DFT results

| Crystal | Space group | Functional | Result |
|---|---|---|---|
| V4GeC2 | No. 166 | r²SCAN | electrons per atom (filled shells, C 2p) 3.3; band centre from the Fermi level (filled shells, C 2p) -4.57 eV |
| Cu2InSnSe4 | I-42m | r²SCAN+rVV10 | band centre from the Fermi level (filled shells, Sn 5s) -7.03 eV; electrons per atom (filled shells, Sn 5p) 1.8; electrons per atom (filled shells, Se 4p) 4.6; band centre from the Fermi level (filled shells, Se 4p) -4.13 eV |
| Rb2TeS | Pnma | r²SCAN+rVV10 | calculated band gap 2.13 eV |
| InAm2NbO7 | Imma | r²SCAN | net moment 1.09 μB/atom |